Relaxed structures from a DFT study of interstitial O at the threading mixed (a+c) dislocation in GaN (P63mc)

They can include metastable forms and reference structures, such as a clean host or a free molecule. Learned potentials proposed many of the starting structures, and made any amorphous part.

The defect in the dipole's cell (Ga336N336O, charge +2), relaxed in r2SCAN:
673
Lattice="19.2073 -19.3712 2.4399 18.9034 19.3712 -3.2153 0 0 10.3674" pbc="T T T"
N 13.795 11.975 -2.029
N 16.996 11.97 -1.817
N 20.191 11.989 -1.751
N 23.346 12.018 -1.82
N 15.571 14.799 -1.723
Ga 28.007 7.51 -1.627
N 18.774 14.761 -1.629
N 21.945 14.775 -1.636
Ga 13.712 10.103 -1.46
Ga 26.439 10.199 -1.439
N 20.646 17.543 -1.421
N 17.479 17.552 -1.42
Ga 15.306 7.272 -1.337
Ga 24.877 7.471 -1.276
Ga 26.509 4.794 -1.22
Ga 16.914 10.101 -1.232
Ga 23.292 10.184 -1.215
Ga 15.396 12.91 -1.232
Ga 24.941 12.939 -1.217
Ga 18.546 7.351 -1.131
Ga 21.737 7.413 -1.114
Ga 20.12 10.142 -1.147
Ga 18.603 12.895 -1.098
Ga 21.787 12.921 -1.095
Ga 23.453 4.697 -0.99
Ga 17.201 15.677 -0.955
Ga 20.315 4.626 -0.925
Ga 20.386 15.679 -0.923
Ga 22.298 1.892 -0.651
Ga 25.441 2.032 -0.716
Ga 19.096 18.45 -0.701
Ga 35.356 0.953 -0.632
Ga 32.197 1.108 -0.578
Ga 28.96 1.329 -0.612
Ga 19.142 1.833 -0.627
N 32.538 4.751 -0.541
Ga 27.252 -0.644 -0.409
Ga 21.063 -0.909 -0.295
Ga 24.217 -0.842 -0.331
N 7.076 4.649 -0.258
Ga 34.122 3.738 -0.205
Ga 12.862 0.543 -0.128
N 10.356 4.575 -0.078
Ga 6.729 0.925 0.045
Ga 9.881 0.85 0.034
N 8.86 7.4 -0.011
Ga 26.233 -3.621 0.128
Ga 3.567 0.931 0.054
N 29.466 4.806 0.06
Ga 31.038 3.785 0.183
N 10.529 10.201 0.195
Ga 16.809 -3.789 0.294
Ga 5.434 3.707 0.275
N 12.12 7.314 0.282
N 27.957 7.495 0.307
N 31.627 -4.587 0.44
Ga 29.694 -4.019 0.397
Ga 8.646 3.673 0.353
Ga 27.998 -6.424 0.509
N 13.731 4.395 0.453
Ga 7.201 6.477 0.488
N 13.732 10.151 0.511
N 26.398 10.209 0.503
Ga 11.925 3.578 0.583
N 15.329 7.27 0.634
N 12.216 -4.745 0.684
N 26.575 4.673 0.701
Ga 10.422 6.415 0.69
Ga 29.581 6.586 0.715
N 24.877 7.433 0.665
N 16.922 10.113 0.731
N 23.274 10.185 0.734
N 15.388 12.944 0.733
N 24.897 12.968 0.731
Ga 15.407 -6.576 0.786
N 18.559 7.332 0.83
N 21.746 7.391 0.839
N 20.113 10.144 0.808
Ga 31.398 -6.438 0.947
N 17.119 4.503 0.938
N 18.583 12.917 0.86
N 21.756 12.942 0.858
N 33.512 -1.738 1.007
N 20.347 4.59 1.033
N 23.496 4.642 0.958
Ga 12.084 9.195 0.952
Ga 28.01 9.29 0.964
N 17.148 15.717 1.004
N 20.336 15.713 1.031
Ga 13.864 -4.039 1.14
Ga 13.673 6.288 1.068
N 7.552 -7.352 1.183
N 9.236 -4.642 1.233
O 30.491 -1.291 1.18
N 25.515 1.883 1.244
N 28.776 1.859 1.212
Ga 28.173 3.721 1.163
Ga 26.497 6.543 1.194
Ga 15.29 9.159 1.247
Ga 13.725 12.022 1.198
Ga 12.284 -6.568 1.277
Ga 33.182 -3.637 1.35
N 35.349 0.989 1.329
N 19.169 1.787 1.332
N 22.336 1.848 1.308
Ga 24.876 9.266 1.278
N 19.041 18.493 1.252
Ga 10.69 -9.213 1.413
N 32.184 1.167 1.364
N 16.01 1.645 1.356
Ga 16.954 6.397 1.425
Ga 18.518 9.199 1.421
Ga 21.717 9.239 1.433
Ga 16.957 11.97 1.402
Ga 23.346 12.007 1.415
N 6.171 -4.583 1.474
N 27.392 -0.855 1.516
Ga 20.184 6.459 1.537
Ga 23.358 6.5 1.465
Ga 20.171 11.983 1.477
Ga 15.481 14.775 1.483
N 11.21 -1.973 1.554
N 24.256 -0.906 1.624
Ga 15.584 3.518 1.591
Ga 25.101 3.745 1.608
Ga 18.726 14.744 1.593
Ga 21.916 14.758 1.594
Ga 9.167 -6.485 1.73
N 8.066 -1.831 1.674
N 14.771 -1.359 1.697
N 17.911 -1.049 1.717
N 21.09 -0.954 1.661
Ga 18.8 3.658 1.741
Ga 21.98 3.713 1.742
N 34.101 3.791 1.733
Ga 10.839 -3.814 1.818
N 4.905 -1.814 1.757
Ga 35.155 -0.899 1.756
N 12.836 0.574 1.802
Ga 17.435 17.525 1.804
Ga 20.608 17.52 1.805
Ga 32.124 -0.689 1.867
N 19.883 -3.742 2.017
N 23.049 -3.697 1.968
N 9.898 0.893 1.988
N 3.593 0.956 2.01
N 6.757 0.955 1.999
Ga 23.973 0.974 2.028
Ga 27.179 1.039 1.994
N 23.06 -14.717 2.129
Ga 7.771 -3.692 2.112
N 26.275 -3.654 2.079
Ga 17.673 0.838 2.102
Ga 20.809 0.923 2.071
Ga 33.831 1.936 2.112
N 19.882 -14.721 2.173
N 21.629 -6.478 2.198
N 24.829 -6.441 2.224
N 16.777 -3.877 2.232
Ga 4.641 -3.674 2.247
Ga 28.967 -1.819 2.248
Ga 14.66 0.585 2.249
Ga 30.536 1.881 2.164
N 5.462 3.733 2.233
N 30.992 3.772 2.184
N 16.746 -14.686 2.322
N 21.619 -11.974 2.266
N 24.822 -11.96 2.28
N 20.087 -9.245 2.344
N 23.269 -9.213 2.284
N 29.566 -3.703 2.294
N 8.68 3.71 2.317
N 18.452 -11.977 2.389
N 26.488 -9.189 2.387
N 18.476 -6.535 2.35
Ga 19.565 -1.875 2.436
Ga 22.724 -1.823 2.389
Ga 25.881 -1.77 2.383
Ga 12.892 -1.402 2.397
Ga 9.707 -0.995 2.377
Ga 6.522 -0.916 2.449
N 7.229 6.502 2.448
Ga 19.613 -18.449 2.523
N 28.062 -6.406 2.475
Ga 16.405 -2.028 2.521
Ga 3.353 -0.911 2.493
N 11.956 3.599 2.546
N 16.928 -9.258 2.569
Ga 32.605 4.662 2.625
N 29.522 6.578 2.649
Ga 21.462 -15.676 2.719
N 15.307 -11.949 2.663
N 15.342 -6.555 2.725
Ga 21.503 -4.612 2.698
Ga 24.684 -4.565 2.72
Ga 11.564 1.697 2.719
Ga 8.379 1.829 2.734
Ga 2.039 1.854 2.733
Ga 5.207 1.864 2.718
N 10.457 6.437 2.657
Ga 18.316 -15.68 2.806
Ga 18.398 -4.681 2.842
Ga 20.046 -12.917 2.918
Ga 23.211 -12.899 2.863
Ga 21.691 -10.147 2.938
N 13.779 -9.235 2.933
Ga 20.091 -7.408 2.94
Ga 23.242 -7.358 2.872
N 31.362 -6.348 2.907
N 12.113 9.201 2.925
N 27.963 9.275 2.904
Ga 24.869 -10.118 2.951
Ga 26.436 -7.325 2.997
Ga 27.974 -4.511 2.99
N 13.73 -3.779 2.962
Ga 7.089 4.627 2.964
N 13.728 6.297 3.046
Ga 16.907 -12.904 3.107
N 12.178 -11.893 3.063
Ga 18.541 -10.169 3.08
Ga 28.081 -10.112 3.109
Ga 10.351 4.538 3.132
N 26.427 6.517 3.127
Ga 16.969 -7.443 3.195
N 12.218 -6.514 3.218
N 28.052 3.705 3.159
Ga 29.605 4.777 3.229
Ga 8.844 7.392 3.206
N 15.314 9.165 3.216
N 24.847 9.256 3.222
N 13.74 12.057 3.164
Ga 29.684 -7.296 3.289
Ga 15.328 -4.72 3.291
N 33.117 -3.574 3.311
Ga 15.399 -10.156 3.372
N 10.631 -9.191 3.354
N 16.974 6.38 3.389
N 23.319 6.473 3.412
N 18.53 9.196 3.38
N 21.709 9.231 3.384
Ga 10.491 10.207 3.415
N 16.976 11.987 3.367
N 20.184 11.991 3.433
N 23.345 12.013 3.364
Ga 13.781 -12.846 3.454
Ga 31.354 -4.45 3.526
N 15.53 3.522 3.535
N 25.011 3.706 3.538
N 20.17 6.436 3.492
Ga 12.075 7.301 3.491
Ga 28.017 7.478 3.544
N 15.512 14.826 3.45
N 21.939 14.775 3.546
Ga 13.842 -7.445 3.61
N 18.754 14.767 3.552
N 9.109 -6.444 3.673
N 35.093 -0.841 3.709
N 18.754 3.626 3.698
N 21.921 3.67 3.693
Ga 13.767 4.424 3.682
Ga 13.69 10.149 3.716
Ga 26.443 10.187 3.74
Ga 12.255 -10.111 3.768
N 10.747 -3.727 3.759
N 32.066 -0.618 3.771
Ga 15.299 7.287 3.844
N 20.64 17.544 3.761
N 17.466 17.565 3.761
Ga 12.361 -4.724 3.929
N 27.051 1.068 3.927
Ga 26.579 4.738 3.868
Ga 24.896 7.449 3.9
Ga 16.906 10.113 3.949
N 20.743 0.872 4.023
N 23.889 0.924 3.982
N 30.329 1.396 4
Ga 20.119 10.142 4.035
Ga 23.297 10.177 3.966
Ga 15.372 12.935 3.953
Ga 24.942 12.934 3.965
Ga 10.71 -7.407 4.063
N 7.709 -3.643 4.059
N 28.814 -1.58 4.088
N 17.616 0.796 4.051
N 33.795 2.046 4.071
Ga 18.545 7.355 4.051
Ga 21.744 7.408 4.068
Ga 18.595 12.899 4.085
Ga 21.785 12.919 4.088
N 4.587 -3.635 4.197
N 14.618 0.555 4.182
Ga 17.079 4.559 4.151
Ga 23.476 4.682 4.191
Ga 17.185 15.692 4.223
N 22.654 -1.875 4.341
N 25.788 -1.807 4.33
Ga 33.457 -1.776 4.251
N 12.836 -1.327 4.333
N 9.656 -0.942 4.339
Ga 20.318 4.627 4.257
Ga 20.379 15.679 4.257
Ga 7.576 -7.368 4.424
N 19.504 -1.931 4.389
N 3.3 -0.87 4.446
N 6.468 -0.871 4.404
Ga 25.415 1.981 4.445
Ga 28.601 2.097 4.366
N 19.627 -18.421 4.48
Ga 9.257 -4.679 4.475
N 16.397 -2.108 4.47
Ga 30.289 -0.582 4.534
Ga 35.328 0.95 4.547
Ga 22.284 1.89 4.534
Ga 19.092 18.452 4.481
Ga 32.193 1.192 4.626
Ga 15.988 1.723 4.578
Ga 19.135 1.835 4.556
N 32.577 4.817 4.581
N 21.481 -15.653 4.673
N 21.459 -4.651 4.65
Ga 6.158 -4.607 4.71
N 24.676 -4.589 4.676
N 11.504 1.786 4.68
N 1.987 1.893 4.686
N 5.165 1.902 4.673
N 8.346 1.874 4.692
N 18.318 -15.653 4.757
N 23.228 -12.878 4.817
N 23.238 -7.366 4.828
N 18.325 -4.734 4.786
Ga 11.157 -2.063 4.782
Ga 27.279 -0.699 4.757
N 20.044 -12.9 4.868
N 21.686 -10.141 4.89
N 24.89 -10.1 4.909
N 20.054 -7.424 4.888
Ga 8.027 -1.87 4.9
Ga 14.752 -1.272 4.936
Ga 17.889 -0.986 4.938
Ga 21.051 -0.911 4.887
Ga 24.189 -0.852 4.858
N 7.076 4.652 4.927
N 18.513 -10.166 5.026
N 26.479 -7.295 4.958
N 28.047 -4.416 4.973
Ga 4.869 -1.84 4.986
Ga 34.127 3.77 4.975
N 16.886 -12.885 5.051
N 28.113 -10.096 5.075
N 16.906 -7.466 5.137
Ga 12.86 0.542 5.057
N 10.355 4.578 5.105
Ga 18.085 -17.517 5.231
N 15.214 -4.801 5.228
Ga 19.872 -3.702 5.248
Ga 23.022 -3.657 5.188
Ga 3.561 0.93 5.238
Ga 6.726 0.924 5.228
Ga 9.879 0.85 5.217
N 29.465 4.914 5.174
N 8.862 7.41 5.174
N 15.352 -10.161 5.313
N 29.729 -7.27 5.261
Ga 26.25 -3.584 5.255
Ga 19.93 -14.755 5.406
Ga 23.092 -14.74 5.358
N 13.736 -12.849 5.39
Ga 21.63 -6.453 5.429
N 10.532 10.232 5.388
Ga 21.648 -11.984 5.498
Ga 24.832 -11.961 5.504
Ga 23.276 -9.2 5.512
N 13.77 -7.465 5.549
Ga 24.813 -6.403 5.455
Ga 16.807 -3.791 5.477
Ga 5.433 3.707 5.458
Ga 8.645 3.674 5.537
N 12.117 7.321 5.465
N 27.933 7.532 5.484
Ga 16.814 -14.734 5.563
Ga 18.503 -11.997 5.626
Ga 20.114 -9.238 5.579
Ga 26.482 -9.163 5.605
Ga 18.501 -6.508 5.59
N 31.353 -4.37 5.554
Ga 31.13 4.29 5.578
N 13.727 4.397 5.635
N 12.2 -10.119 5.708
Ga 28.062 -6.302 5.666
Ga 7.203 6.481 5.671
N 13.737 10.15 5.685
N 26.388 10.224 5.683
Ga 16.979 -9.27 5.807
Ga 29.708 -3.315 5.83
Ga 11.923 3.579 5.766
N 26.495 4.762 5.792
N 15.327 7.269 5.814
N 24.854 7.463 5.845
Ga 15.375 -11.985 5.888
N 12.214 -4.752 5.868
Ga 10.422 6.418 5.872
Ga 29.567 6.694 5.905
N 16.923 10.11 5.913
N 23.265 10.195 5.915
N 15.409 12.946 5.92
N 24.894 12.974 5.913
N 10.648 -7.415 6.002
Ga 15.405 -6.583 5.969
N 18.556 7.332 6.012
N 21.734 7.4 6.019
N 20.111 10.145 5.99
N 18.591 12.916 6.043
N 21.756 12.945 6.041
Ga 31.311 -6.302 6.071
N 17.116 4.504 6.12
N 23.474 4.666 6.138
Ga 12.085 9.202 6.132
Ga 28 9.321 6.15
Ga 13.842 -9.265 6.173
N 33.492 -1.672 6.207
N 20.339 4.594 6.215
N 17.207 15.723 6.182
N 20.356 15.715 6.212
Ga 12.256 -11.925 6.3
Ga 13.862 -4.047 6.321
N 30.4 -1.314 6.291
Ga 28.137 3.972 6.278
Ga 13.672 6.289 6.251
N 7.554 -7.361 6.366
N 9.235 -4.646 6.417
N 25.47 1.966 6.4
N 28.726 2.115 6.371
Ga 26.465 6.581 6.367
Ga 15.293 9.154 6.427
Ga 13.747 12.004 6.364
N 19.063 18.497 6.434
Ga 12.283 -6.575 6.46
Ga 33.156 -3.557 6.519
N 35.328 1.012 6.505
N 16.007 1.646 6.539
N 19.163 1.79 6.515
N 22.323 1.86 6.491
Ga 24.867 9.285 6.46
Ga 10.689 -9.225 6.593
N 32.117 1.247 6.581
Ga 16.952 6.396 6.607
Ga 23.344 6.518 6.646
Ga 18.519 9.197 6.604
Ga 21.713 9.245 6.615
Ga 16.971 11.962 6.586
Ga 23.345 12.013 6.598
N 6.17 -4.587 6.657
N 11.21 -1.976 6.737
N 27.242 -0.643 6.695
Ga 20.179 6.462 6.72
Ga 20.176 11.981 6.66
Ga 15.579 14.77 6.678
N 21.074 -0.948 6.843
N 24.212 -0.876 6.812
Ga 15.584 3.519 6.776
Ga 25.09 3.811 6.779
Ga 18.76 14.74 6.779
Ga 21.927 14.758 6.777
Ga 9.167 -6.491 6.912
N 4.903 -1.816 6.94
N 8.065 -1.834 6.857
N 14.77 -1.357 6.88
N 17.905 -1.047 6.899
Ga 35.145 -0.875 6.934
Ga 18.796 3.66 6.924
Ga 21.971 3.722 6.923
N 34.089 3.817 6.916
Ga 10.838 -3.818 7
Ga 32.013 -0.682 7.021
N 12.834 0.571 6.986
Ga 17.471 17.524 6.989
Ga 20.622 17.52 6.99
N 23.022 -3.685 7.146
N 18.025 -17.468 7.185
N 19.875 -3.738 7.199
N 26.194 -3.616 7.215
N 9.897 0.891 7.171
N 3.59 0.954 7.192
N 6.756 0.953 7.183
Ga 23.967 1.006 7.211
Ga 27.135 1.238 7.172
N 23.059 -14.716 7.313
Ga 7.771 -3.695 7.294
Ga 17.67 0.84 7.286
Ga 20.803 0.928 7.254
Ga 33.82 1.958 7.311
N 19.881 -14.722 7.356
N 21.622 -11.973 7.45
N 21.629 -6.475 7.382
N 24.828 -6.427 7.415
N 16.775 -3.873 7.415
Ga 4.639 -3.676 7.429
Ga 28.874 -1.242 7.425
Ga 14.658 0.585 7.432
Ga 30.549 2.157 7.367
N 5.461 3.731 7.416
N 31.012 4.021 7.393
N 16.754 -14.674 7.508
N 24.825 -11.955 7.463
N 20.091 -9.242 7.527
N 23.273 -9.209 7.467
N 18.479 -6.53 7.533
Ga 25.844 -1.722 7.529
N 8.68 3.706 7.5
N 18.461 -11.972 7.571
N 26.495 -9.176 7.567
N 28.078 -6.344 7.631
Ga 19.556 -1.873 7.619
Ga 22.703 -1.811 7.571
Ga 12.894 -1.408 7.581
Ga 9.708 -0.997 7.56
Ga 6.521 -0.918 7.631
N 7.228 6.497 7.631
Ga 19.6 -18.451 7.707
N 16.938 -9.247 7.749
Ga 16.403 -2.026 7.703
Ga 3.351 -0.912 7.675
N 11.955 3.595 7.728
N 15.337 -11.918 7.832
N 29.148 -3.211 7.8
N 10.458 6.43 7.84
N 29.52 6.649 7.838
Ga 21.461 -15.677 7.903
N 15.344 -6.548 7.908
Ga 21.49 -4.609 7.88
Ga 24.644 -4.545 7.892
Ga 11.562 1.694 7.902
Ga 8.379 1.826 7.918
Ga 2.036 1.854 7.915
Ga 5.205 1.862 7.901
Ga 32.687 4.737 7.909
Ga 18.315 -15.68 7.989
Ga 23.214 -12.898 8.045
Ga 18.395 -4.678 8.025
Ga 20.05 -12.917 8.101
Ga 21.695 -10.145 8.121
Ga 24.874 -10.112 8.131
N 13.788 -9.223 8.114
Ga 20.093 -7.406 8.123
Ga 23.244 -7.355 8.055
N 31.406 -6.308 8.054
Ga 27.776 -4.479 8.147
N 13.729 -3.773 8.141
N 27.957 4.126 8.134
Ga 7.089 4.623 8.147
N 12.121 9.186 8.105
N 27.957 9.299 8.088
N 12.192 -11.864 8.247
Ga 26.453 -7.311 8.157
N 13.73 6.289 8.229
Ga 16.922 -12.894 8.29
Ga 18.547 -10.164 8.263
Ga 28.087 -10.099 8.292
Ga 10.351 4.533 8.315
N 26.411 6.55 8.319
Ga 16.974 -7.434 8.377
N 12.219 -6.509 8.401
Ga 8.844 7.382 8.388
N 15.332 9.138 8.398
N 24.842 9.271 8.407
N 10.63 -9.179 8.536
Ga 29.706 -7.244 8.465
Ga 15.328 -4.714 8.474
N 33.286 -3.547 8.484
Ga 29.617 4.878 8.512
Ga 13.831 -12.76 8.634
Ga 15.415 -10.13 8.554
N 16.979 6.371 8.572
N 23.309 6.486 8.595
N 18.536 9.19 8.564
N 21.709 9.234 8.567
Ga 10.495 10.184 8.59
N 15.532 3.519 8.72
N 24.995 3.751 8.729
N 20.17 6.434 8.676
Ga 12.075 7.289 8.674
Ga 13.846 -7.434 8.793
N 9.108 -6.439 8.856
Ga 31.677 -4.532 8.877
N 10.748 -3.725 8.942
N 30.185 -3.271 8.869
N 35.147 -0.826 8.887
N 18.755 3.623 8.883
N 21.915 3.671 8.876
Ga 13.768 4.418 8.867
Ga 12.263 -10.079 8.951
N 32.077 -0.644 8.966
Ga 12.363 -4.719 9.113
N 27.09 1.261 9.112
Ga 10.71 -7.397 9.247
N 7.711 -3.64 9.241
N 29.011 -0.545 9.191
N 17.622 0.795 9.236
N 20.755 0.874 9.208
N 23.924 0.948 9.169
N 33.818 2.005 9.257
N 30.629 2.14 9.337
Ga 17.082 4.554 9.336
N 4.594 -3.633 9.38
Ga 33.549 -1.766 9.413
N 14.621 0.555 9.365
N 22.678 -1.865 9.527
N 25.849 -1.802 9.49
N 12.839 -1.327 9.518
N 9.658 -0.942 9.522
Ga 7.574 -7.357 9.608
N 19.514 -1.927 9.575
N 3.308 -0.868 9.629
N 6.472 -0.87 9.588
N 19.619 -18.419 9.662
Ga 9.259 -4.676 9.659
N 16.401 -2.105 9.653
Ga 30.531 -1.495 9.663
N 21.459 -4.646 9.834
Ga 15.992 1.721 9.762
N 21.479 -15.654 9.856
N 18.317 -15.65 9.939
Ga 6.161 -4.603 9.894
N 24.667 -4.583 9.861
N 11.506 1.786 9.864
N 1.996 1.895 9.869
N 5.169 1.902 9.856
N 8.348 1.873 9.876
N 23.224 -12.884 10
N 23.231 -7.369 10.01
N 18.326 -4.731 9.97
Ga 11.158 -2.061 9.966
N 20.044 -12.9 10.052
N 21.684 -10.142 10.073
N 24.879 -10.117 10.089
N 20.054 -7.422 10.071
N 26.449 -7.351 10.125
N 27.899 -4.595 10.111
Ga 8.03 -1.869 10.083
Ga 14.755 -1.271 10.12
Ga 17.895 -0.985 10.123
N 16.889 -12.876 10.234
N 18.514 -10.163 10.209
Ga 4.875 -1.839 10.17
N 28.111 -10.107 10.259
N 16.908 -7.459 10.32
Ga 18.078 -17.512 10.413
N 29.74 -7.276 10.444
N 15.213 -4.794 10.411
Ga 19.872 -3.7 10.434
Ga 23.019 -3.655 10.379
Ga 23.09 -14.744 10.541
N 15.359 -10.143 10.496
Ga 19.931 -14.755 10.59
N 13.758 -12.805 10.573
Ga 21.628 -6.451 10.614
Ga 24.805 -6.415 10.633
Ga 16.82 -14.727 10.746
Ga 21.648 -11.986 10.682
Ga 24.827 -11.972 10.688
Ga 23.273 -9.205 10.696
N 13.772 -7.455 10.732
Ga 18.507 -11.994 10.811
Ga 20.115 -9.237 10.764
Ga 26.465 -9.198 10.791
Ga 18.503 -6.504 10.775
N 12.204 -10.094 10.889
Ga 16.985 -9.26 10.995
Ga 15.395 -11.957 11.09
N 10.649 -7.405 11.186
Ga 13.848 -9.251 11.361
Ga 12.273 -11.89 11.495
N 18.045 -17.465 12.367
